First-principles data

Crystal, Space group, Case, Theory, Remark, Result
lithium bismuth niobium oxide LiBiNb₂O₆, P4/mmm, -, GGA-PBE, -, average DOS within approximately ±0.2 eV of the Fermi level 0.411 states/eV per atom
intermetallic Al₂Cu, P4/mmm, -, GGA-PBE, -, average DOS within approximately ±0.2 eV of the Fermi level 0.287 states/eV per atom; Fermi velocity averaged over the Fermi surface 10.81 10⁵ m/s
TiNb₂CN₂, I4mm, uniaxial [001] strain of +1.6%, GGA-PBEsol, -, average DOS within approximately ±0.2 eV of the Fermi level 0.405 states/eV per atom
hafnium aluminum carbide Hf₅Al₂C₃, R-3m, biaxially strained by -1.2% in the (0001) plane, GGA-PBEsol, doubtful, average DOS within approximately ±0.2 eV of the Fermi level 0.251 states/eV per atom
NaZn2Ge2, I4/mmm, +2% uniaxial strain along [001], r²SCAN, -, average DOS within approximately ±0.2 eV of the Fermi level 0.182 states/eV per atom; E_strain 2.691 meV per atom; uniaxial normal stress (compression negative) 2.514 GPa
Fe2CoPd, Cmmm, +2% biaxial strain in the (010) plane, GGA-PBEsol, -, average DOS within approximately ±0.2 eV of the Fermi level 0.753 states/eV per atom; spin polarization ratio near the Fermi energy -55.73 %; highest spin moment of any atom 2.816 μ_B; mean in-plane stress σ∥ (positive = tensile) 1.082 GPa
intermetallic ZnAl, R-3m, with the lattice vectors of CdAl, optB88-vdW, -, average DOS within approximately ±0.2 eV of the Fermi level 0.424 states/eV per atom; Fermi velocity averaged over the Fermi surface 12.49 10⁵ m/s
intermetallic NbW₃, P2/m, -, GGA-PBEsol, -, "average DOS within approximately ±0.2 eV of the Fermi level 0.379 states/eV per atom; Fermi velocity averaged over the Fermi surface 7.879 10⁵ m/s; Drude ħω_p (rms average over x, y and z) 7.128 eV; ⟨ρλ⟩ (orientational average) 8.995 10⁻¹⁶ Ω m²"
Au2CdSnO4, P4mm, -, r²SCAN, -, average DOS within approximately ±0.2 eV of the Fermi level 0.221 states/eV per atom
intermetallic CdHfBi₂, R-3m, with the lattice vectors of CdTiBi₂, GGA-PBEsol, -, average DOS within approximately ±0.2 eV of the Fermi level 0.700 states/eV per atom; Fermi velocity averaged over the Fermi surface 5.255 10⁵ m/s
hafnium tungsten oxide HfWO₄, Cmmm, biaxially strained by -1.5% in the (001) plane, GGA-PBE, -, average DOS within approximately ±0.2 eV of the Fermi level 0.769 states/eV per atom; E_strain 4.891 meV per atom; mean in-plane stress σ∥ (positive = tensile) -4.276 GPa
rock salt niobium carbide, Fm-3m, with the lattice vectors of NbN, revPBE, -, average DOS within approximately ±0.2 eV of the Fermi level 0.355 states/eV per atom; Fermi velocity averaged over the Fermi surface 8.277 10⁵ m/s